Computed values

formula, system, method, result
the gas-phase oxidative addition Ir(CH2CHCH2)(CO)2 + H2O → IrH(CH2CHCH2)(OH)(CO)2, -, ωB97X-D3(BJ), Hirshfeld charge on the Ir in the first reactant 0.00 e; O-H distance (reacting bond in the second reactant) 0.96 Å; O-H Mayer bond order (reacting bond in the second reactant) 1.00; Hirshfeld charge on the O in the second reactant -0.33 e
gas-phase Ir(hfac)(CO)2 + SiH2Cl2 oxidative addition yielding IrH(SiHCl2)(hfac)(CO)2, hfac: hexafluoroacetylacetonate, ωB97X-D3(BJ), Hirshfeld charge on the Ir in the first reactant 0.10 e; Si-H distance (reacting bond in the second reactant) 1.47 Å; Si-H Mayer bond order (reacting bond in the second reactant) 0.94; Hirshfeld charge on the Si in the second reactant 0.35 e